Computed values

| Formula | Symmetry | Theory | ΔH_mix relative to InAu₂Bi (Pmma) and InAu₂Sb (Pmma) [meV per atom] |
|---|---|---|---|
| In2Au4BiSb | Pmm2 | PET-OMat-S (machine-learned potential) | -2.688 |